Computed values

PET-OMAD-S (machine-learned potential) gives Mg<sub>4</sub>Pt<sub>2</sub>GaSi (space group P-6m2, #187) (remark: without LO-TO splitting) a highest Γ-point phonon frequency of 326 cm^-1.
DFT (PBEsol) predicts that wurtzite BeO (space group P63mc) (+2.25% shear strain between [1-100] and [11-20]) (remark: without LO-TO splitting) has a highest Γ-point phonon frequency of 872 cm^-1. In the lab, unstrained BeO (bromellite, P63mc) shows a highest zone-centre phonon of 1097 cm⁻¹ (Raman).
DFT (PBEsol) predicts that Hg5SSeTe3 (space group R3m) ([0001] axis strained uniaxially by +2%) (remark: without LO-TO splitting) has a highest Γ-point phonon frequency of 238 cm^-1.
DFT (PBEsol) predicts that PdAl<sub>2</sub> (space group Fm-3m, #225) (+2.4% equibiaxial strain in (001)) (remark: without LO-TO splitting) has a highest Γ-point phonon frequency of 305 cm^-1.